Calculated properties

Crystal; System; Functional; Remark; Result
suspended 5-cation-layer-thick membrane cut parallel to the (011) plane of polar orthorhombic HfO₂ (Pmn2_1); indexed on a 3.4 × 5.1 × 3.8 Å cell, in-plane lattice relaxed, with areas as cut, bare, faces named by its polarization as cut; r2SCAN+rVV10; "not checked against measurements; the film left that phase as it relaxed, and what it became depends on the search"; "cation layer 1 effective coordination number (layers numbered from the +P face) 5.9; cation layer 2 effective coordination number (layers numbered from the +P face) 6.8; cation layer 3 effective coordination number (layers numbered from the +P face) 6.8; cation layer 4 effective coordination number (layers numbered from the +P face) 6.8; cation layer 5 effective coordination number (layers numbered from the +P face) 5.9"
freestanding (100)-oriented film of θ-phase Al₂O₃ (C2/m, 6 cation layers thick); indexed with a = 11.8 Å, b = 2.9 Å, c = 5.6 Å, (2×1) slab, each surface with 2 adsorbed H₂O per 33 Å²; r2SCAN+rVV10; not checked against measurements; "ECN of cation layer 1 from each surface, averaged over the two sides 4.8; ECN of cation layer 2 from each surface, averaged over the two sides 4.9; ECN of cation layer 3 from each surface, averaged over the two sides 4.9"
free-standing (111) slab of polar orthorhombic (Pca21) ZrO₂ with 8 cation layers; polar along c, both faces bare; r2SCAN+rVV10; not checked against measurements; "cation layer 1 effective coordination number (layers numbered from the +P face) 5.4; cation layer 2 effective coordination number (layers numbered from the +P face) 6.7; cation layer 3 effective coordination number (layers numbered from the +P face) 6.6; cation layer 4 effective coordination number (layers numbered from the +P face) 6.5; cation layer 5 effective coordination number (layers numbered from the +P face) 6.5; cation layer 6 effective coordination number (layers numbered from the +P face) 6.5"
freestanding (001)-oriented nonpolar Pbcn Hf₀.₅Zr₀.₅O₂ thin film with a thickness of 5 cation layers; indices defined for lattice constants 5.0, 5.7, 5.2 Å, hafnium and zirconium occupying alternate planes, nothing adsorbed; r2SCAN+rVV10; not checked against measurements; "ECN of cation layer 1 from each surface, averaged over the two sides 4.6; ECN of cation layer 2 from each surface, averaged over the two sides 5.9; ECN of cation layer 3 from each surface, averaged over the two sides 5.8"
substrate-free film of 5 cation planes cut parallel to (210) from a halite-type MgO crystal (Fm-3m); clean surface; r2SCAN+rVV10; not checked against measurements; "ECN of cation layer 1 from each surface, averaged over the two sides 3.8; ECN of cation layer 2 from each surface, averaged over the two sides 4.9; ECN of cation layer 3 from each surface, averaged over the two sides 5.9"
a free-standing (001) film of 3 cation layers cut from α-PbO2-type (Pbcn) GeO2; indexed on a 4.3 × 5.3 × 4.8 Å cell, bare; r2SCAN+rVV10; "not checked against measurements; it may have no barrier to the lower form; only metastable"; "ECN of cation layer 1 from each surface, averaged over the two sides 4.0; ECN of cation layer 2 from each surface, averaged over the two sides 6.0"
6-cation-layer unsupported (001) slab of anatase TiO₂ (space group I41/amd); 2×2 cell, with 1 × (3 O replaced by 2 N) on each face per 57 Å² cell; r2SCAN+rVV10; not checked against measurements; "ECN of cation layer 1 from each surface, averaged over the two sides 4.1; ECN of cation layer 2 from each surface, averaged over the two sides 5.7; ECN of cation layer 3 from each surface, averaged over the two sides 6.0"
free-standing (110) film of 10 cation layers cut from zinc blende (F-43m) GaN; clean slab, indexed to a 4.5 × 4.5 × 4.5 Å bulk cell; r2SCAN+rVV10; not checked against measurements; "ECN of cation layer 1 from each surface, averaged over the two sides 3.0; ECN of cation layer 2 from each surface, averaged over the two sides 4.0; ECN of cation layer 3 from each surface, averaged over the two sides 4.0; ECN of cation layer 4 from each surface, averaged over the two sides 4.0; ECN of cation layer 5 from each surface, averaged over the two sides 4.0"